First-principles data

| Crystal | System | Method | Remark | q_Bader(reacting Ta) at the TS [e] | q_Bader(reacting H) at the TS [e] |
|---|---|---|---|---|---|
| β-Si3N4(0001) with 6.0 NH2 and 6.0 NH per nm² | reaction N-Ta(NtBu)(NEt2)2* + N2H4 → N-Ta(NtBu)(NEt2)(NHNH2)* + HNEt2 (co-reactant's ligand exchange; following N-H* + Ta(NtBu)(NEt2)3 → N-Ta(NtBu)(NEt2)2* + HNEt2; the grafted Ta is bonded to one NH of the surface), 1.50 nm² cell | r2SCAN+rVV10 | charges from the smooth valence density | 2.51 | 0.50 |